First-principles data

formula  space group  system  theory  result
Mg2TaPt3  P4/mmm  (110) surface, 8.1 Å film  HSE06  DOS within ~0.2 eV of EF 0.461 states/eV per atom
cubic Fe₃As(111) slab  Pm3̄m  8.3 Å thin film  MS-B86bl  DOS within ~0.2 eV of EF 0.762 states/eV per atom; spin polarization P close to the Fermi level -5.05 %; max. atomic spin moment ms 2.588 μ_B
monoclinic Hf₂TaS₄Se₂  C2/m  ultrathin sheet, N = 3 layers  r2SCAN+D3(BJ)  DOS within ~0.2 eV of EF 0.332 states/eV per atom
rhombohedral Ru₂Ni₂Cu₃  R3m  -  AM05  DOS within ~0.2 eV of EF 1.017 states/eV per atom